hydrogenated amorphous silicon carbonitride (SiCN:H) with 21% H (modelled as Si46N32C26H28), reaction Si-H + HBr → Si-Br + H2 of one molecule with one Si-H bond, at one 1.5 Å bond picked as typical, with the attacked Si bonded to H at 1.50, C at 1.78, C at 1.82 and C at 1.97 Å, and the leaving H to 1 Si, in the product / r²SCAN+rVV10 (remark: the glass is a bond-switching model) / distance of the molecule's bromine atom from the attacked silicon atom 2.31 Å